Computed values

CaO2 (calcium dioxide) (space group Cmce, No. 64), treated as non-magnetic / r2SCAN meta-GGA / V/N 12.6 Å^3/atom
MnInSn2Te2 (space group P-3m1, No. 164) / r²SCAN+rVV10 / theoretical band-gap energy 0.30 eV
Cu(NO3)2 (copper dinitrate) (space group C2/c, No. 15) / DFT (PBEsol) / E_f -0.43 eV atom⁻¹ [measured: Cu(NO3)2 (phase not stated): formation enthalpy -302.9 kJ/mol (298 K)]
FeAl3O6 (space group R3, No. 146) / DFT (PBEsol) / net spin moment 0.00 μB/atom
KYTe2 (space group R-3m, No. 166) / HSE06 hybrid DFT / net spin moment 0.00 μB/atom
FeRh2BO6 (space group Pnma, No. 62) / r²SCAN+U / V/N 9.8 Å^3/atom
KFe2F7 (space group Immm) / DFT (PBE) / V/N 15.3 Å^3/atom
GeClF3 (space group Cmc2_1, No. 36) / r²SCAN+D4 / E_f -2.18 eV atom⁻¹
Rb2KP (space group P6_3/mmc, No. 194) / LAK / V/N 37.6 Å^3/atom
GdCo2Cu3 (space group P6/mmm, No. 191) / r2SCAN meta-GGA / net spin moment 0.79 μB/atom [measured: GdCo2Cu3 (phase not stated): saturation moment per atom 0.733 μB (4.2 K)]
Gd4Ag9In3 (space group I4/mmm) / r2SCAN meta-GGA / modulus of rigidity 25.6 GPa / elastic modulus (E) 69 GPa
MnMoTeO6 (space group P2_12_12, No. 18) / r²SCAN+rVV10 / net spin moment 0.00 μB/atom